Simulation summary

Formula	Symmetry	Theory	Reflectance at 450 nm [%]	Reflectance at 550 nm [%]	Reflectance at 633 nm [%]	Reflectance at 650 nm [%]
ScIrAl2	Cmcm	r²SCAN	45	53	56	57
cubic Laves phase YbFe2	Fd-3m	r²SCAN	54	59	56	56
ZrPd5Pt2	Pbam	r²SCAN	59	64	67	67
YRuAl	Pnma	r²SCAN	64	59	58	58